DFT results

According to LAK on r²SCAN geometries, an O atom (bonded to 1 In, 1 Ga and 1 Zn; 2.94 Å from the defect) at an O vacancy (charge 0; the missing O was bonded to 2 Ga and 1 Zn; nearest metals Zn at 1.4 Å, Ga at 1.6 Å, Ga at 2.6 Å, Ga at 3.2 Å and Zn at 3.5 Å) in InGaZnO4 quenched into the amorphous state at 3 K ps⁻¹ (remark: such values missed their lab check; a learned potential made the glass; the sign means little, as η is near 1) has a ¹⁷O quadrupole coupling constant (C_Q) of -4.33 MHz.